{"compound": "K2TaSbO6", "space_group": "No. 123", "system": "N-on-O substitution (N(O)) (next to 1 Sb and 1 Ta), 8.33% N", "method": "DFT-PBEsol", "remark": "doubtful: the cell's symmetry or starting geometry may have kept it from a lower structure", "calculated gap between filled and empty levels [eV]": 0.000}
{"compound": "ordered Cs0.875K0.125F", "space_group": "No. 225", "method": "optB88-vdW", "remark": "doubtful", "hole mass (harmonic mean over directions) [m_e]": 1.896}
{"compound": "SnSi2CGe2", "space_group": "No. 156", "system": "P-on-C substitution (P(C)), 1 in 4", "method": "DFT-r2SCAN", "remark": "doubtful", "substitution energy [eV]": -1.1}
{"compound": "Th2Ga", "space_group": "No. 140", "system": "neutral missing Th atom (V(Th)), 24-atom cell", "method": "DFT-r2SCAN", "density of states within about 0.4 eV of the Fermi level [states/eV per atom]": 1.073}
{"compound": "AuCrO2", "space_group": "No. 166", "system": "(11-20) face, 6.1 Å film", "method": "DFT-PBE", "surface energy [J/m2]": 1.1}
{"compound": "ZrMoN2", "space_group": "No. 187", "system": "(11-20) face, 9.0 Å film", "method": "BLYP", "remark": "doubtful: it includes the strain energy of another functional's geometry", "surface energy [J/m2]": 0.9}
{"compound": "Ga3PAsSb", "space_group": "No. 156", "method": "DFT-PBEsol", "lattice constant a [Å]": 4.058, "lattice constant c [Å]": 9.964}
{"compound": "AgAl3", "space_group": "No. 12", "system": "(001) face, 5.0 Å film", "method": "DFT-PBE", "remark": "doubtful", "density of states within about 0.2 eV of the Fermi level [states/eV per atom]": 0.366}